DFT results

* Sn2Ge2P2IBr, sheet, -1.5% biaxial strain in its plane: PBE (remark: doubtful) ionization energy 5.0 eV
* SnCdBi$_4$Te$_8$, freestanding sheet: HSE06@PBE (remark: doubtful) ionization energy 5.5 eV
* antimony(III) sulfide, freestanding sheet, +1.6% in-plane biaxial strain: HSE06@PBE ionization energy 6.2 eV
* gallium mononitride, freestanding sheet: PBE+D3 ionization energy 5.3 eV
* BiSbS$_3$, freestanding sheet: HSE06@PBE ionization energy 6.6 eV
* tellurium(I) iodide, freestanding sheet, +0.75% in-plane biaxial strain: HSE06@PBE ionization energy 5.9 eV
* cadmium monoxide, freestanding sheet, at the lattice parameters of SnO: TPSS ionization energy 5.2 eV
* lead dibromide, freestanding sheet: PBEsol ionization energy 6.9 eV
* aluminium thiophosphate, freestanding sheet: HSE06 ionization energy 6.9 eV
* Bi2S3, sheet: PBEsol ionization energy 5.9 eV
* antimony tritelluride, freestanding sheet, +1% in-plane biaxial strain: HSE06@PBE ionization energy 5.3 eV
* WMoSe3Te, sheet: PBEsol (remark: doubtful) ionization energy 5.3 eV
* SnGeO$_2$, freestanding sheet: HSE06 ionization energy 6.0 eV
* GeC, sheet: HSEsol ionization energy 5.4 eV
* SnSb$_2$Te$_4$, freestanding sheet, +2.4% in-plane biaxial strain: r²SCAN ionization energy 5.2 eV
* CoCrCl$_6$, freestanding sheet, uniaxial Δa/a$_0$ = +4% at fixed transverse dimensions, with a the shortest lattice vector: PBEsol ionization energy 6.5 eV
* GeS, sheet, +1.5% biaxial strain in its plane: PBE ionization energy 5.1 eV
* PtSSe, freestanding sheet, +1.2% in-plane biaxial strain: HSE06@PBE (remark: doubtful) ionization energy 6.6 eV
* SnAsSe, freestanding sheet, at the lattice parameters of GeAsSe: revPBE ionization energy 5.1 eV
* CaH$_4$MgO$_4$, freestanding sheet, at the lattice parameters of CaH$_4$CdO$_4$: HSE03 ionization energy 5.9 eV
* In$_3$GaTe$_4$, freestanding sheet, +1.5% in-plane biaxial strain: HSE06@PBE ionization energy 5.6 eV
* GeSnF2I2, sheet: LDA (remark: doubtful) ionization energy 6.0 eV
* GeInSbTe$_4$, freestanding sheet: PBE (remark: doubtful) ionization energy 4.9 eV
* AgInI$_2$, freestanding sheet, uniaxially strained by +1.6% along a shortest lattice vector: PBE ionization energy 5.6 eV
* zirconium disulphide, freestanding sheet, uniaxially strained by -0.75% along a shortest lattice vector: r²SCAN ionization energy 6.8 eV
* As$_4$P$_3$Br$_3$, freestanding sheet, uniaxially strained by -2.4% along a shortest lattice vector: PBEsol (remark: doubtful) ionization energy 5.4 eV
* GeTe, sheet, +1% biaxial strain in its plane: HSE03 ionization energy 4.3 eV
* antimony monophosphide, freestanding sheet: revPBE+SOC (remark: doubtful) ionization energy 4.1 eV
* ScSbTe3, sheet: PBEsol ionization energy 5.2 eV
* BiSb$_5$Te$_9$, freestanding sheet, uniaxially strained in-plane by +2%, normal to a shortest lattice vector, remaining dimensions unchanged: PBE ionization energy 5.1 eV
* GaInSe$_3$, freestanding sheet: r²SCAN ionization energy 6.3 eV
* molybdenum(IV) telluride, freestanding sheet: r²SCAN ionization energy 5.0 eV